First-principles data

Compound; Space group; Theory; Result
Sc4CoZn3; P4/mmm; r2SCAN; "mean Bader charge (Sc) 1.45 e; mean Bader charge (Co) -1.62 e; mean Bader charge (Zn) -1.39 e"
ZnZrY2; P4/mmm, no. 123; r2SCAN; "mean Bader charge (Y) 1.22 e; mean Bader charge (Zr) -0.98 e; mean Bader charge (Zn) -1.45 e"
C13H11FeN2O9; P-1, no. 2; r²SCAN+rVV10; "mean Bader charge (N) -1.06 e; mean Bader charge (H) 0.33 e; mean Bader charge (Fe) 1.91 e; mean Bader charge (C) 0.56 e; mean Bader charge (O) -1.19 e"
MnY6As2; P-62m, no. 189; r²SCAN+rVV10; "mean Bader charge (Y) 1.19 e; mean Bader charge (Mn) -2.85 e; mean Bader charge (As) -2.14 e"
C11H13NO3S; P-1, no. 2; r²SCAN+rVV10; "mean Bader charge (C) 0.33 e; mean Bader charge (H) 0.09 e; mean Bader charge (O) -1.18 e; mean Bader charge (N) -1.30 e; mean Bader charge (S) 0.05 e"
Nb2Mg2O7; P-1, no. 2; r2SCAN; "mean Bader charge (Mg) 1.77 e; mean Bader charge (Nb) 2.82 e; mean Bader charge (O) -1.31 e"
NiCs3Cl5; P-1, no. 2; r²SCAN+U+rVV10; "mean Bader charge (Cs) 0.87 e; mean Bader charge (Ni) 1.14 e; mean Bader charge (Cl) -0.75 e"
C16H13NO7Zn; P-1, no. 2; r²SCAN+rVV10; "mean Bader charge (N) -1.29 e; mean Bader charge (H) 0.26 e; mean Bader charge (Zn) 1.40 e; mean Bader charge (C) 0.33 e; mean Bader charge (O) -1.26 e"
Al2Au3PdZr2; P3m1, no. 156; r2SCAN; "mean Bader charge (Zr) 1.78 e; mean Bader charge (Pd) -1.53 e; mean Bader charge (Au) -1.77 e; mean Bader charge (Al) 1.64 e"
Ga3Ir4ZrCa2; P-4m2, no. 115; r2SCAN; "mean Bader charge (Ca) 1.44 e; mean Bader charge (Zr) 1.62 e; mean Bader charge (Ir) -1.37 e; mean Bader charge (Ga) 0.33 e"
Ba9Nb2N12; P-1, no. 2; r2SCAN; "mean Bader charge (Ba) 1.36 e; mean Bader charge (Nb) 2.16 e; mean Bader charge (N) -1.38 e"
TlKGeTe2S; C2/m, no. 12; r²SCAN+rVV10; "mean Bader charge (K) 0.82 e; mean Bader charge (Tl) 0.46 e; mean Bader charge (Ge) 0.86 e; mean Bader charge (Te) -0.62 e; mean Bader charge (S) -0.90 e"
La3CSb; Pm-3m, no. 221; r²SCAN+rVV10; "mean Bader charge (La) 1.30 e; mean Bader charge (C) -1.99 e; mean Bader charge (Sb) -1.91 e"
Pt5RhMn2; Pbam, no. 55; r2SCAN; "mean Bader charge (Mn) 1.09 e; mean Bader charge (Rh) -0.06 e; mean Bader charge (Pt) -0.43 e"
Ru3PtY2Ba6O18; P3m1, no. 156; r2SCAN; "mean Bader charge (Ba) 1.61 e; mean Bader charge (Y) 2.19 e; mean Bader charge (Pt) 1.57 e; mean Bader charge (Ru) 1.98 e; mean Bader charge (O) -1.20 e"
ReTlCl6; R-3, no. 148; r²SCAN+rVV10; "mean Bader charge (Tl) 0.82 e; mean Bader charge (Re) 1.98 e; mean Bader charge (Cl) -0.47 e"
RhNi2Co; I-4m2, no. 119; r2SCAN; "mean Bader charge (Co) 0.34 e; mean Bader charge (Ni) 0.04 e; mean Bader charge (Rh) -0.41 e"
NiLa3Si2; Pnma, no. 62; r2SCAN; "mean Bader charge (La) 1.30 e; mean Bader charge (Ni) -0.82 e; mean Bader charge (Si) -1.54 e"
Y4P2Te; R-3m, no. 166; r²SCAN+rVV10; "mean Bader charge (Y) 1.40 e; mean Bader charge (P) -2.11 e; mean Bader charge (Te) -1.39 e"
TaNb6Ir; Cmmm; r2SCAN; "mean Bader charge (Ta) -0.06 e; mean Bader charge (Nb) 0.34 e; mean Bader charge (Ir) -1.98 e"
Ti2ZrO6; P1, no. 1; r2SCAN; "mean Bader charge (Zr) 2.70 e; mean Bader charge (Ti) 2.37 e; mean Bader charge (O) -1.24 e"
La2Rh4BiSb3; P-4m2; r2SCAN; "mean Bader charge (La) 1.60 e; mean Bader charge (Rh) -0.81 e; mean Bader charge (Bi) 0.16 e; mean Bader charge (Sb) -0.04 e"
CoMn2; Cmcm, no. 63; r2SCAN; "mean Bader charge (Mn) 0.26 e; mean Bader charge (Co) -0.52 e"
Bi7Ti4TaO21; C2; r2SCAN; "mean Bader charge (Bi) 2.00 e; mean Bader charge (Ti) 2.32 e; mean Bader charge (Ta) 2.98 e; mean Bader charge (O) -1.25 e"
Bi3Mg3La; R-3, no. 148; r²SCAN+rVV10; "mean Bader charge (La) 1.57 e; mean Bader charge (Mg) 1.51 e; mean Bader charge (Bi) -2.04 e"
Na3P11; Pbcn, no. 60; r2SCAN; "mean Bader charge (Na) 0.86 e; mean Bader charge (P) -0.23 e"
Pd3Ca; I4/mmm, no. 139; r2SCAN; "mean Bader charge (Ca) 1.33 e; mean Bader charge (Pd) -0.44 e"
Ga2Ir3Nb; P4/mmm, no. 123; r2SCAN; "mean Bader charge (Nb) 1.32 e; mean Bader charge (Ir) -1.02 e; mean Bader charge (Ga) 0.87 e"
CaGe; Cmcm; r2SCAN; "mean Bader charge (Ca) 1.34 e; mean Bader charge (Ge) -1.34 e"
AlGa14Ag; P4/mmm, no. 123; r2SCAN; "mean Bader charge (Ag) -0.20 e; mean Bader charge (Ga) -0.03 e; mean Bader charge (Al) 0.65 e"
Ra2Cu3O4Cl2; I4/mmm; r²SCAN+U; "mean Bader charge (Ra) 1.64 e; mean Bader charge (Cu) 1.10 e; mean Bader charge (O) -1.23 e; mean Bader charge (Cl) -0.84 e"
Ir2Mg3La; C2/m, no. 12; r2SCAN; "mean Bader charge (La) 1.50 e; mean Bader charge (Mg) 1.47 e; mean Bader charge (Ir) -2.95 e"